Compound & Symmetry & Case & Method & Remark & Electron affinity [eV] \\
\hline
(11-20) Cd2Hg2SSe3 surface & P3m1, No. 156 & 8.6 Å film & r²SCAN & - & 4.47 \\
SnZnSSe & P3m1, No. 156 & 2D form, 3 layers & HSE & doubtful & 3.76 \\
(100) BaMgBiF surface & P4/nmm, No. 129 & 7.0 Å film & HSE & - & 2.57 \\
(101) PdTl2Br2Cl4 surface & I4/mmm, No. 139 & 11.3 Å film & DFT-LDA & - & 5.96 \\
(010) SiGe surface & Cm, No. 8 & 3.9 Å film, hydrogen-capped & WC & - & 2.80 \\
K2CuVS4 & Fddd & (100) surface, 4.0 Å film & r²SCAN & - & 3.88 \\
GaAlS3 & Pnma & (010) surface, 7.1 Å film & r²SCAN & - & 3.75 \\
(100) Cd2OSe surface & Pnma, No. 62 & 12.0 Å film & r²SCAN+D4 & - & 4.65 \\